First-principles data

[transition-state theory on rev-vdW-DF2//r2SCAN+rVV10] amorphous SiO2 with 4.1 OH per 100 Å² of surface, RuO4 adsorbed on a full inhibitor layer of acetic acid (bound by AcOH + OH* → C2H3O2* + H2O; 3.4 per nm²), 1.45 nm² cell (remark: not checked against measurements; one patch of a glass that a learned potential made; the slab has a lower form; with estimated vibrations): Arrhenius activation energy of molecular desorption at 250 °C = 0.32 eV, log10 of the rate coefficient for molecular desorption in s⁻¹ at 150 °C = 11.5, log10 of the rate coefficient for molecular desorption in s⁻¹ at 250 °C = 12.3, log10 of the rate coefficient for molecular desorption in s⁻¹ at 350 °C = 12.8
[transition-state theory on rev-vdW-DF2//r2SCAN+rVV10] a-Si3N4 slab terminated by NH2 (4.3 nm⁻²) and NH (4.3 nm⁻²), pentakis(dimethylamido)tantalum adsorbed, 1.16 nm² cell (remark: not checked against measurements; one patch of a glass that a learned potential made; the slab has a lower form): Arrhenius activation energy of molecular desorption at 250 °C = 0.77 eV, log10 of the rate coefficient for molecular desorption in s⁻¹ at 150 °C = 9.8, log10 of the rate coefficient for molecular desorption in s⁻¹ at 250 °C = 11.6, log10 of the rate coefficient for molecular desorption in s⁻¹ at 350 °C = 12.8